When CaLaF5 in C2/c is calculated with r²SCAN, the energy separation ΔE to the next valence band is 0.00 eV.
We ran r²SCAN+rVV10 on RbBrCl4 in P-1 and found that its cell volume per atom is 31 Å³ per atom.